Computed values

| Crystal | Case | Method | Remark | Result |
|---|---|---|---|---|
| biaxially strained GaN(101̄0) (+3.0% in plane, otherwise clean) | reaction NH3(g) + CH3* → NH2* + CH4(g) (exchange with a surface group; the molecule's H atom bonds to the surface group's C atom, and the rest of the molecule stays on the surface) at a surface Ga atom, next to an H-covered N atom, in-plane cell area 1.40 nm² | transition-state theory on ωB97M-V//r²SCAN+rVV10 | not checked against measurements | log10 of the gas-surface reaction rate in s⁻¹ per free site at a reactant gas pressure of 1 Torr and 700 °C 1.2; log10 of the gas-surface reaction rate in s⁻¹ per free site at a reactant gas pressure of 1 Torr and 900 °C 1.5; log10 of the gas-surface reaction rate in s⁻¹ per free site at a reactant gas pressure of 1 Torr and 1100 °C 1.7; log10(k/s⁻¹) from the adsorbed state at 700 °C 4.9; log10(k/s⁻¹) from the adsorbed state at 900 °C 6.4; log10(k/s⁻¹) from the adsorbed state at 1100 °C 7.5 |
| N_O with an additional H near the a-SiO₂/a-InGaZnO₄ interface, model 2 | 1.5 Å into the a-InGaZnO₄ from interface 1 | HISS | one site in one model; a metastable level in HSE06; the passivant doesn't stay bonded at the defect; the same calculation in HSE06 missed its lab check | thermodynamic transition level ε(+1/0) relative to the valence band maximum of amorphous InGaZnO₄ 1.03 eV |
| amorphous phase of In-Ga-Zn-O with 1:3:6 cation stoichiometry | Zn atom (neighbours O at 1.93, 2.00, 2.15 and 2.17 Å; H at 1.73 Å; nearest metal Ga at 2.74 Å; 1.73 Å from the defect) at an O vacancy holding one H (charge 0; as H on metal; the missing O was bonded to 2 Ga and 1 Zn; nearest metals Ga at 1.8 Å, Zn at 2.0 Å, Ga at 2.4 Å, Zn at 2.5 Å and Zn at 3.1 Å) | DFT-r2SCAN | a learned potential made the glass; it may ionize in a larger cell; this form is never the stable one in HSE06 | s-orbital spin population in the atom's PAW sphere 0.016 electrons; p component of the local spin magnetization in the PAW sphere 0.017 electrons; atomic d spin population ρ_d within the PAW radius 0.011 electrons |
| amorphous-phase InGaZnO₄ | O atom (bonded to 2 In, 1 Ga and 1 Zn; 3.08 Å from the defect) at an O vacancy (charge +2; the missing O was bonded to 2 In and 2 Zn; nearest metals Zn at 2.2 Å, In at 2.4 Å, In at 2.4 Å, Ga at 3.0 Å and Zn at 3.5 Å) | DFT-r2SCAN | not checked against measurements; a learned potential made the glass; includes a lasting rearrangement of the glass; without the cell's charged background, about 0.2 eV higher per unit of positive charge; with the core hole its sign may differ | initial-state O 1s binding energy relative to the average for oxygen in the defect-free film 0.35 eV; O 1s binding energy shift without final-state effects, relative to the same atom in the absence of the defect 0.11 eV |